Computed values

When a neutral missing iron atom in FePd8 (I4/mmm, tetragonal) (in the iron-rich limit) is calculated with r²SCAN, the defect formation enthalpy ΔHf is 2.2 eV.
We ran r²SCAN on a neutral N vacancy in HfZrN (Pmn21) (N-rich) and found that its defect formation enthalpy ΔHf is 4.2 eV.
We ran r²SCAN on a neutral O vacancy in BiTi8O7 (Cmmm) (O-rich) and found that its defect formation enthalpy ΔHf is 5.8 eV.
When a neutral Ba vacancy in Ba3(BO3)As (P63/mmc) (Ba-rich) is calculated with r²SCAN+rVV10, the defect formation enthalpy ΔHf is 4.5 eV.
When a neutral missing zinc atom in HfPtZn (Pnma, orthorhombic) (in the zinc-rich limit) is calculated with PBEsol, the defect formation enthalpy ΔHf is 1.5 eV.
We ran r²SCAN on a neutral missing silver atom in Sc3AgS (Pnma, orthorhombic) (in the silver-rich limit) and found that its defect formation enthalpy ΔHf is 1.3 eV.
When a neutral missing selenium atom in PtSnSe (P2_13, cubic) (in the selenium-rich limit) is calculated with r²SCAN+rVV10, the defect formation enthalpy ΔHf is 3.3 eV.
When a neutral missing lanthanum atom in La2Mg5Ag5 (Pmmm, orthorhombic) (in the lanthanum-rich limit) is calculated with r²SCAN, the defect formation enthalpy ΔHf is 3.0 eV.
We ran r²SCAN+rVV10 on a neutral missing tellurium atom in Mg2CdTe3 (Cc, monoclinic) (in the tellurium-rich limit) and found that its defect formation enthalpy ΔHf is 3.2 eV.
When a neutral missing palladium atom in Pd7InSi2 (I4/mmm, tetragonal) (in the palladium-rich limit) is calculated with r²SCAN, the defect formation enthalpy ΔHf is 1.2 eV.
When a neutral O vacancy in LiNbO3-type LiOsO3 (R3c) (O-rich) is calculated with r²SCAN, the defect formation enthalpy ΔHf is 4.2 eV.
When a neutral Ba vacancy in BaPtAl6 (P4/mmm) (Ba-rich) is calculated with r²SCAN, the defect formation enthalpy ΔHf is 3.3 eV.
When a neutral missing magnesium atom in Mg2HgSe3 (Cc, monoclinic) (in the magnesium-rich limit) is calculated with r²SCAN+rVV10, the defect formation enthalpy ΔHf is 5.0 eV.
We ran r²SCAN on a neutral missing nitrogen atom in ScZr3N4 (Pm-3m, cubic) (in the nitrogen-rich limit) and found that its defect formation enthalpy ΔHf is 3.7 eV.
When a neutral missing nitrogen atom in HfTi3N4 (Cmmm, orthorhombic) (in the nitrogen-rich limit) is calculated with r²SCAN, the defect formation enthalpy ΔHf is 3.0 eV.
When a neutral missing tin atom in TiSnO4 (P-42_1m, tetragonal) (in the tin-rich limit) is calculated with r²SCAN, the defect formation enthalpy ΔHf is 9.7 eV.